{"formula": "gas-phase reaction OsCp2 + NH3 → OsCp(NH2) + CpH", "xc": "ωB97M(2)//PBE0-D3(BJ)", "remark": "not checked against measurements; the saddle lies below the separated products; the barrier from the reactants' complex may be much higher", "apparent enthalpy barrier of the single step at 298 K, relative to infinitely separated reactants [kJ mol⁻¹]": 225.7}
{"formula": "vapor-phase conversion of Ga(CH3)3 and SiH2Cl2 into GaH(CH3)2 and SiHCl2CH3 by exchange of ligands", "xc": "PW6B95-D3(BJ)//ωB97X-D3(BJ)", "remark": "not checked against measurements", "enthalpic barrier at 298 K from infinitely separated reactants along the singlet reaction path [kJ mol⁻¹]": 77.2}
{"formula": "gas-phase reaction InH2(vinyl) → InH3 + C2H2", "xc": "r²SCAN-D4//PBE0-D3(BJ)", "remark": "not checked against measurements", "ΔH‡ (298 K), one step [kJ mol⁻¹]": 197.1}
{"formula": "gas-phase reaction RuCp2 + NH3 → RuCp(NH2) + CpH", "xc": "PBE0-D3(BJ)", "remark": "not checked against measurements; the saddle lies below the separated products; the barrier from the reactants' complex may be much higher", "apparent enthalpy barrier of the single step at 298 K, relative to infinitely separated reactants [kJ mol⁻¹]": 219.0, "entropic term ΔS‡ of the one-step barrier at 298 K and 1 bar, measured from separated reactants [J/(mol K)]": -126}
{"formula": "gas-phase reaction Ba(OtBu)2 → Ba(OH)(OtBu) + Me2C=CH2", "xc": "ωB97M-V//PBE0-D3(BJ)", "remark": "not checked against measurements", "ΔH‡ (298 K), one step [kJ mol⁻¹]": 252.6, "G_TS − G_reactants at 298 K and 1 bar, single step [kJ mol⁻¹]": 255, "G_TS − G_reactants at 500 K and 1 bar, single step [kJ mol⁻¹]": 256, "G_TS − G_reactants at 700 K and 1 bar, single step [kJ mol⁻¹]": 258}
{"formula": "gas-phase reaction W(NtBu)2(NMe2)2 + HF → W(NtBu)2F(NMe2) + HNMe2", "xc": "ωB97M-V//PBE0-D3(BJ)", "remark": "not checked against measurements; the reactants first form a complex; the barrier from the reactants' complex may be much higher", "apparent enthalpy barrier of the single step at 298 K, relative to infinitely separated reactants [kJ mol⁻¹]": -25.5, "Δ‡G (one step, 298 K, 1 bar, from separated reactants) [kJ mol⁻¹]": 23, "Δ‡G (one step, 500 K, 1 bar, from separated reactants) [kJ mol⁻¹]": 56, "Δ‡G (one step, 700 K, 1 bar, from separated reactants) [kJ mol⁻¹]": 88}
{"formula": "the gas-phase reaction Ru(EtCp)2 + H2 → Ru(EtCp)H + EtCpH", "xc": "CCSD(T)//PBE0-D3(BJ)", "remark": "not checked against measurements; the saddle lies below the separated products; oxidative addition wasn't searched", "apparent enthalpy barrier of the single step at 298 K, relative to infinitely separated reactants [kJ mol⁻¹]": 291.3}
{"formula": "the gas-phase reaction BBr3 + HF → BFBr2 + HBr", "xc": "PBE0-D3(BJ)", "remark": "not checked against measurements; the barrier from the reactants' complex may be much higher", "apparent enthalpy barrier of the single step at 298 K, relative to infinitely separated reactants [kJ mol⁻¹]": 48.5, "entropic term ΔS‡ of the one-step barrier at 298 K and 1 bar, measured from separated reactants [J/(mol K)]": -135}